DFT results

Q: What does GLLB-SC give for Be3ZnSeTe3 in Pm (-2% biaxial strain in the (100) plane)?
A: The calculated bandgap is 2.29 eV.